## In4P3Bi in No. 215, on the lattice of In4As3Bi
MACE-MPA-0 (machine-learned potential) results
lowest zone-center optical phonon frequency (negative if imaginary): 53.30 1/cm

## rhombohedral BiFeO3 in R3c, -1% uniaxial strain along [0001]
DD-PBE0 results
magnetization M: 0.0 μB per atom
lab value: BiFeO3 (perovskite): saturation moment per atom = 0.01 μB (in a saturating field, 5 K, weak ferromagnetism of canted antiferromagnet, epitaxial film, SQUID magnetometry)

## GaAlS2Se in Cm, +1% biaxial strain in the (100) plane, other dimensions held
r²SCAN results
E_strained − E_unstrained: 1.344 meV per atom
average in-plane stress (tensile positive): 0.915 GPa

## calcium hafnate in No. 167
vdW-DF-cx results
energy relative to the Imma phase: 7.72 meV per atom